DFT results

compound	symmetry	case	functional	formation energy [eV atom⁻¹]	measured
In2SeS	Pmn21	-	r2SCAN+rVV10	-0.67	-
MgC2O4	P21/c	-	r2SCAN meta-GGA	-1.78	MgC2O4 (phase not stated): formation enthalpy -1269 kJ/mol (298 K)
W4Sb(N2)(N3)23	P1	no spin	HSE06+D3	0.68	-
NaSn2Sb2	R-3m	-	r2SCAN meta-GGA	-0.20	-
Pt4Cu3Sb	I4/mmm	-	r2SCAN meta-GGA	-0.23	-
aluminum sulfide Al$_{2}$S$_{3}$	C2/m	-	r2SCAN meta-GGA	-1.22	Al2S3 (P61): formation enthalpy -172.9 kcal/mol, or -1.5 eV/atom (298 K, combustion microbomb calorimetry)
Lu-Co-Ni compound Lu$_{15}$Co$_{16}$Ni$_{17}$	R$\bar{3}$m	-	r2SCAN meta-GGA	-0.33	-
sodium yttrium oxide NaYO$_{2}$	P6$_{3}$/mmc	-	HSE06 hybrid DFT	-2.86	-
scandium rhodium oxide ScRhO$_{3}$	Ibca	-	HSEsol	-2.33	-
sodium yttrium sulfide NaY$_{2}$S$_{3}$	P$\bar{3}$m1	-	r2SCAN meta-GGA	-2.18	-
Ta$_{10}$As$_{3}$Se$_{2}$	Cmme	-	r2SCAN+rVV10	-0.48	-
θ-CuAl$_{2}$	-	-	r2SCAN meta-GGA	-0.16	formation enthalpy -40.2 kJ/mol, or -0.139 eV/atom (θ)